Compound, Symmetry, Theory, Result
Ti6VSiC4, P-6m2, DFT-PBEsol, ΔHf -0.73 eV atom⁻¹
HgZnSeTe, R3m, DFT-HSE06, calculated band gap 0.28 eV